elementary step N$_{2}$H$_{4}$* → NH$_{2}$NH* + H* on NH-covered Mo(110) with 7.1 preadsorbed NH per nm², lateral cell area: 1.12 nm² / harmonic transition-state theory on optB88-vdW//rev-vdW-DF2 (remark: the same calculation in rev-vdW-DF2 missed its lab check on clean surfaces' barriers; the layer has a lower arrangement that the search missed; the layer rearranges into a higher form than its reference, and a lower one may exist; the search may have missed a lower arrangement of the layer; any barrier to entering the layer is left out) / log10 of the probability of reaction per impinging gas molecule at 300 °C, provided the layer does not block it: -0.3
the reaction Ru(C6H6)(chd)* → Ru(cyclo[CCHCHCHCHCH])(chd)* + H* on Ru(0001) precovered with 2.5 CN per nm², 1.59 nm² cell, chd: 1,3-cyclohexadiene / harmonic transition-state theory on RPBE//rev-vdW-DF2 (remark: any barrier to entering the layer is left out) / log10 of the probability of reaction per impinging gas molecule at 300 °C, provided the layer does not block it: -10.5